Calculated properties

Q: What does r2SCAN give for MnFeRh14 [P4/mmm, #123]?
A: The states at the Fermi level is 1.13 per eV per atom.

Task: estimate the r2SCAN result for TaTe4I [P-1, #2].
Answer: r2SCAN gap without the coupling 0.45 eV

Task: estimate the r²SCAN+rVV10 result for Tl4ThSe4 [C2/m, #12].
Answer: hole mass (along b) 0.61 m_e, hole mass (at 13° from the normal to the bc plane) 0.67 m_e and hole mass (at 13° from c) 2.3 m_e

Q: What does r2SCAN give for TaVGaC [P-6m2, #187]?
A: The field gradient Vzz (Ta) is 12.5 ×10²¹ V/m², the field gradient's asymmetry (Ta) is 0.01, the quadrupole coupling size (Ta) is 961 MHz, the highest NQR line (Ta) is 206 MHz, the field gradient Vzz (V) is 0.87 ×10²¹ V/m² and the field gradient's asymmetry (V) is 0.01.